Simulation summary

Within transition-state theory on rev-vdW-DF2//r2SCAN+rVV10, the reaction OH* + AcOH → OAc* + H2O (AcOH = acetic acid) on methylated amorphous SiO₂ with 2.8 Si-CH₃/nm² and 1.4 OH/nm² (model of SiOCH) (1.45 nm² cell, gas at 10 Pa) (remark: not checked against measurements; a lower, reacted state exists; one patch of a glass that a learned potential made; the slab may have a lower form) is found to have a Arrhenius activation energy of desorption of the gaseous product (250 °C) of 0.25 eV and a log10 of the rate constant of desorption of the gaseous product in s⁻¹ (250 °C) of 12.7.
Within transition-state theory on rev-vdW-DF2//r2SCAN+rVV10, the reaction [C2H3O2]* + Mo(MeCp)(CO)2(NO) → [C2H3O2]Mo(MeCp)(CO)(NO)* + CO (Mo(MeCp)(CO)2(NO) = dicarbonyl(methylcyclopentadienyl)(nitrosyl)molybdenum) at a full inhibitor layer of acetic acid (bound by AcOH + OH* → C2H3O2* + H2O; 5.4 per nm²), less one molecule per cell, on amorphous Al₂O₃ with 7.2 OH per 100 Å² of surface (1.11 nm² cell, gas at 10 Pa) (remark: not checked against measurements; one patch of a glass that a learned potential made; the reference layer relaxed to a lower form; the slab has a lower form; with estimated vibrations) is found to have a Arrhenius activation energy of desorption of the gaseous product (250 °C) of 0.09 eV and a log10 of the rate constant of desorption of the gaseous product in s⁻¹ (250 °C) of 13.0.
Within transition-state theory on rev-vdW-DF2//r2SCAN+rVV10, the reaction O-H* + Hf(MeCp)2Me2 → O-Hf(MeCp)2Me* + CH4 (Hf(MeCp)2Me2 = dimethylbis(methylcyclopentadienyl)hafnium) on amorphous WO3 with 4.1 OH per nm² (a model of tungsten's native oxide) (1.46 nm² cell, gas at 10 Pa) (remark: not checked against measurements; one patch of a glass that a learned potential made) is found to have a Arrhenius activation energy of desorption of the gaseous product (250 °C) of 0.04 eV and a log10 of the rate constant of desorption of the gaseous product in s⁻¹ (250 °C) of 12.9.
Within transition-state theory on HSE06-D3(BJ)//r2SCAN+rVV10, the reaction O-H* + MoO2Cl2 → O-MoO2Cl* + HCl at a full inhibitor layer of acetic acid (bound by AcOH + OH* → C2H3O2* + H2O; 5.7 per nm²), less one molecule per cell, on model of the native oxide film on cobalt, wurtzite CoO(0001) with bridging OH at a surface density of 5.7 nm⁻² (1.40 nm² cell, gas at 10 Pa) (remark: not checked against measurements; with estimated vibrations) is found to have a Arrhenius activation energy of desorption of the gaseous product (400 °C) of 0.41 eV and a log10 of the rate constant of desorption of the gaseous product in s⁻¹ (400 °C) of 11.9.
Within transition-state theory on ωB97M-V//r2SCAN+rVV10, the reaction [C4H10O3P]* + Ru(tmm)(CO)3 → [C4H10O3P]Ru(tmm)(CO)2* + CO (Ru(tmm)(CO)3 = tricarbonyl(trimethylenemethane)ruthenium) at a full inhibitor layer of butylphosphonic acid (bound by BuPO3H2 + OH* → PC4H10O3* + H2O; 3.3 per nm²), less one molecule per cell, on amorphous HfO₂ with 6.7 OH per 100 Å² of surface (1.19 nm² cell, gas at 10 Pa) (remark: not checked against measurements; one patch of a glass that a learned potential made; the separated products may be too high; with estimated vibrations) is found to have a Arrhenius activation energy of desorption of the gaseous product (250 °C) of 0.10 eV and a log10 of the rate constant of desorption of the gaseous product in s⁻¹ (250 °C) of 12.9.
Within transition-state theory on optB88-vdW//r2SCAN+rVV10, the reaction O-H* + HfCp(OMe)3 → O-Hf(C5H5)(OMe)2* + MeOH (HfCp(OMe)3 = (cyclopentadienyl)trimethoxohafnium) on β-Si₃N₄(0001) with 6.0 × 10¹⁴ cm⁻² OH and 6.0 × 10¹⁴ cm⁻² NH (1.50 nm² cell, gas at 10 Pa) (remark: not checked against measurements; the slab has a lower form) is found to have a Arrhenius activation energy of desorption of the gaseous product (250 °C) of 0.58 eV and a log10 of the rate constant of desorption of the gaseous product in s⁻¹ (250 °C) of 11.9.
Within transition-state theory on rev-vdW-DF2//r2SCAN+rVV10, the reaction OH* + EtOH → OEt* + H2O (EtOH = ethanol) on amorphous Ta₂O₅ with 4.7 OH per 100 Å² of surface (1.27 nm² cell, gas at 10 Pa) (remark: not checked against measurements; one patch of a glass that a learned potential made; the slab has a lower form) is found to have a Arrhenius activation energy of desorption of the gaseous product (250 °C) of 0.41 eV and a log10 of the rate constant of desorption of the gaseous product in s⁻¹ (250 °C) of 11.8.
The reaction O-H* + WF6 → O-WF5* + HF on Cu2O(100) with 5.6 bridging OH per nm² (a model of copper's native oxide) (1.43 nm² cell, gas at 10 Pa) was studied in transition-state theory on optB88-vdW//r2SCAN+rVV10 (remark: not checked against measurements), where its Arrhenius activation energy of desorption of the gaseous product (250 °C) equals 0.49 eV and its log10 of the rate constant of desorption of the gaseous product in s⁻¹ (250 °C) equals 10.9.